DFT results

When BaHN (I4mm, tetragonal) is calculated with optB88-vdW (remark: without LO-TO splitting), the maximum zone-center phonon frequency (no LO-TO splitting) is 3109 cm-1.
When ZnCd2CaSe4 (R3m, rhombohedral) (pressurized to 4 GPa) is calculated with DFT-HSE06 (remark: without LO-TO splitting), the maximum zone-center phonon frequency (no LO-TO splitting) is 283 cm-1.
We ran EAM (force field) on W4CuAl3 (P3m1) (remark: without LO-TO splitting) and found that its maximum zone-center phonon frequency (no LO-TO splitting) is 261 cm-1.
When InAl5AsSb5 (P3m1) is calculated with DFT-HSE06 (remark: without LO-TO splitting), the maximum zone-center phonon frequency (no LO-TO splitting) is 363 cm-1.
We ran DFT (LDA) on Y2SiS (P4/mmm, tetragonal) (remark: without LO-TO splitting) and found that its maximum zone-center phonon frequency (no LO-TO splitting) is 322 cm-1.
When BrF3 (Cmc2_1, orthorhombic) is calculated with HSE06+D3(BJ) (remark: without LO-TO splitting), the maximum zone-center phonon frequency (no LO-TO splitting) is 688 cm-1.
We ran DFT-HSE06 on Ga2CuPt2 (P-3m1, trigonal) (remark: without LO-TO splitting) and found that its maximum zone-center phonon frequency (no LO-TO splitting) is 216 cm-1.
We ran DFT-r2SCAN on gamma′-Co3Ti (-2.4% biaxial strain parallel to (110)) (remark: doubtful; without LO-TO splitting) and found that its maximum zone-center phonon frequency (no LO-TO splitting) is 327 cm-1.